First-principles data

Within HSE06, Bi substituting for V in Rb2VAs2 (space group Ibam) (1 in 6) (remark: doubtful) is found to have a calculated maximum bandgap in the neighbourhood of the Fermi energy of 0.508 eV.

Cd2Hg3Zn2Te7 (space group P1) was studied in r²SCAN, where its calculated maximum bandgap in the neighbourhood of the Fermi energy equals 0.479 eV and its calculated highest occupied to lowest unoccupied eigenvalue gap equals 0.479 eV.

AgYS₂ (space group No. 156) was studied in r2SCAN+D3(BJ)-ATM, where its calculated maximum bandgap in the neighbourhood of the Fermi energy equals 2.508 eV and its calculated highest occupied to lowest unoccupied eigenvalue gap equals 2.508 eV.

Sn substituting for Al in Sc3InAl2N6 (space group Pmmm) (1 in 8) was studied in PBEsol, where its calculated maximum bandgap in the neighbourhood of the Fermi energy equals 0.854 eV and its calculated highest occupied to lowest unoccupied eigenvalue gap equals 0.000 eV.